{"formula": "gaseous HfF4(thf)⁻", "case": "doublet, anion of: tetrafluoro(tetrahydrofuran)hafnium", "xc": "ωB97X-D3(BJ)", "remark": "the ion is at best metastable", "Hirshfeld spin population on the tetrahydrofuran ligand": 0.04}